Simulation summary

Task: estimate the DFT (PBEsol) result for the NaLaCd$_4$P$_4$ (100) surface (P2/m, #10) (21.0 Å film).
Answer: surface energy per unit area 0.54 J/m^2

Task: estimate the DFT (PBEsol) result for the MoAl$_5$ (10$\bar{1}$0) surface (P6$_3$22, #182) (12.7 Å film).
Answer: surface energy per unit area 2.13 J/m^2

Task: estimate the DFT (LDA) result for the TaSiAs (100) surface (P4/nmm, #129) (3.5 Å film) (remark: doubtful: it includes the strain energy of another functional's geometry).
Answer: surface energy per unit area 1.93 J/m^2

Task: estimate the DFT (PBEsol) result for the (100) surface of NbGa3 (I4/mmm) (3.8 Å film).
Answer: surface energy per unit area 1.84 J/m^2

Task: estimate the DFT (PBE) result for the (110) surface of tetragonal WSi2 (I4/mmm) (13.6 Å film) (remark: doubtful: it includes the strain energy of another functional's geometry).
Answer: surface energy per unit area 2.27 J/m^2

Task: estimate the DFT (PBE) result for the (100) surface of PtGe2 (Pnnm) (5.8 Å film).
Answer: surface energy per unit area 1.38 J/m^2

Q: What does PET-OMAD-S (machine-learned potential) give for the (110) surface of chalcopyrite CdSnAs2 (I-42d) (6.5 Å film)?
A: The surface energy per unit area is 0.53 J/m^2.

Q: What does MACE-MPA-0+D3(BJ) (machine-learned potential) give for the alpha-Li$_3$Sb (0001) surface (12.5 Å film)?
A: The surface energy per unit area is 0.66 J/m^2.

Task: estimate the DFT (PBEsol) result for the BaZnF$_4$ (010) surface (Cmc2$_1$, #36) (14.6 Å film).
Answer: surface energy per unit area 0.29 J/m^2

Task: estimate the DFT (PBE) result for the ZnFeTe$_2$ (11$\bar{2}$0) surface (P$\bar{3}$m1, #164) (8.3 Å film) (remark: doubtful: it includes the strain energy of another functional's geometry).
Answer: surface energy per unit area 0.38 J/m^2

Q: What does DFT (PBEsol) give for the hexagonal BaCl$_2$ (10$\bar{1}$0) surface (6.9 Å film)?
A: The surface energy per unit area is 0.30 J/m^2.

In the lab, In (I4/mmm) shows a mean surface energy of 0.63 J/m² (generally measured just below melting point).
Task: estimate the MS2 result for the bcc In (110) surface (13.5 Å film) (remark: doubtful: it includes the strain energy of another functional's geometry).
Answer: surface energy per unit area 0.49 J/m^2

Q: What does revTPSS give for the BaSrHfZrO$_6$ (100) surface (I$\bar{4}$, #82) (11.7 Å film) (remark: doubtful: it includes the strain energy of another functional's geometry)?
A: The surface energy per unit area is 1.22 J/m^2.

Task: estimate the DFT (LDA) result for the PbSi$_5$ (11$\bar{2}$0) surface (P3m1, #156) (6.0 Å film) (remark: doubtful: it includes the strain energy of another functional's geometry).
Answer: surface energy per unit area 1.04 J/m^2

Q: What does PET-OMAD-S (machine-learned potential) give for the (100) surface of InI (Cmcm) (7.1 Å film)?
A: The surface energy per unit area is 0.23 J/m^2.

Task: estimate the DFT (PBEsol) result for the Zn$_3$S$_2$Se (11$\bar{2}$0) surface (P3m1, #156) (7.7 Å film).
Answer: surface energy per unit area 0.46 J/m^2